First-principles data

r²SCAN gives brittle cleavage along a (111) sheet of Fe solutes occupying Cu lattice sites in Cu (space group Fm-3m, no. 225) (1 Fe per 4 primitive in-plane unit cells (planar density 4.52 × 10¹⁴ cm⁻²), electrically neutral cell, fracture plane between layers initially 2.06 Å apart) an energy per unit area to pull the two half-crystals rigidly apart by 0.25 Å of 0.265 J m-2, an energy per unit area to pull the two half-crystals rigidly apart by 0.45 Å of 0.684 J m-2, an energy per unit area to pull the two half-crystals rigidly apart by 0.51 Å of 0.819 J m-2, an energy per unit area to pull the two half-crystals rigidly apart by 0.65 Å of 1.129 J m-2, an energy per unit area to pull the two half-crystals rigidly apart by 0.9 Å of 1.632 J m-2 and an energy per unit area to pull the two half-crystals rigidly apart by 1.4 Å of 2.360 J m-2.
r2SCAN+rVV10 predicts that the reaction HfCp(NMe2)3 → C11H22HfN3* + H* (by C-H scission, with the H going to the surface's N; HfCp(NMe2)3 = (cyclopentadienyl)tris(dimethylamido)hafnium) on clean (100)-oriented TiN surface (surface cell area 1.16 nm²) (remark: crowded by its periodic images) has a H–N separation at the saddle point for the bond that forms of 1.19 Å, a C–H separation at the saddle point for the bond that breaks of 1.46 Å and a lower bound for the imaginary normal-mode frequency of the first-order saddle point of 752 1/cm.